Computed values

monoclinic MoW6 [C2/m], under an applied pressure of 12 GPa by SCAN -> density of states within about 0.2 eV of the Fermi level 0.441 states/eV per atom